Computed values

Task: estimate the PBE result for O6PbSrTi2 (P4/mmm) ((001) in-plane biaxial strain of +2.25%, no out-of-plane cell relaxation).
Answer: mean electron effective mass 0.68 m_e

Q: What does LDA give for Cu2GaO4Sc (P-3m1)?
A: The volume is 11.5 Å³/atom.

Q: What does PET-OMat-S (machine-learned potential) give for C2HfSi (R3m) (uniaxial strain ∥ [1-100]: +1.5%)?
A: The volume is 13.5 Å³/atom.

Q: What does PBEsol give for GeO4V (Cmmm) (in the MnGeO4 lattice)?
A: The density of states within about 0.2 eV of the Fermi level is 0.504 states/eV per atom, the spin polarisation near the Fermi level is 91.05 % and the largest spin moment on one atom is 0.940 μB.

Q: What does rev-vdW-DF2 give for Ge3SSe3Sn (Pm)?
A: The formation energy is -0.33 eV/atom.

Q: What does PET-MAD-S 1.6 (machine-learned potential) give for Hf (Im-3m) (at 2 GPa)?
A: The elastic constant C11 is 34.72 GPa, the elastic constant C12 is 119.5 GPa and the elastic constant C44 is 66.46 GPa.

Q: What does HSEsol give for Ba2O6PbTi (Amm2) (+3% isotropic strain within the (001) plane)?
A: The calculated smallest direct gap is 1.753 eV.

Task: estimate the LAK result for Mg7S6Se (Imm2).
Answer: calculated band gap 4.03 eV